When the orthorhombic NiGe(001) surface [Pnma] (film thickness 5.8 Å) is calculated with DFT-LDA (remark: doubtful: it includes the strain energy of another functional's geometry), the surface energy is 1.74 J/m2.
We ran WC on the CsTlClI(110) surface [P4mm] (film thickness 13.7 Å) (remark: doubtful: it includes the strain energy of another functional's geometry) and found that its surface energy is 0.09 J/m2.